SrF3 (Cmcm) was studied in r2SCAN shifted to the HSE06 gap, where its ideal solar cell efficiency η (thickness L = 0.5 μm, direct absorption) equals 4.0 %.

Within r2SCAN+U shifted to the HSE06 gap, RbCo2F6 (C2/m) is found to have an ideal solar cell efficiency η (thickness L = 0.5 μm, direct absorption) of 5.0 %.